Calculated properties

At the r2SCAN meta-GGA level, Li₃BaMnN₃ (R3̄, #148) shows a computed band gap of 1.07 eV.
At the r2SCAN meta-GGA level, ZrFe₂Si₂ (Pbcm, #57) (spin polarization neglected) shows a formation energy of -0.44 eV/atom.